First-principles data

monoclinic GaAlO3 [C2/m], (100) surface by r2SCAN meta-GGA -> adsorption energy of H2O on a metal or metalloid ion -0.71 eV, adsorption energy of NH3 on a metal or metalloid ion -0.87 eV, adsorption energy of H2O on a metal or metalloid ion less that of NH3 0.16 eV
Mg2FeTa2O8(100) surface [C2/c] by r2SCAN+U -> adsorption energy of H2O on a metal or metalloid ion -0.93 eV, adsorption energy of NH3 on a metal or metalloid ion -1.02 eV, adsorption energy of H2O on a metal or metalloid ion less that of NH3 0.10 eV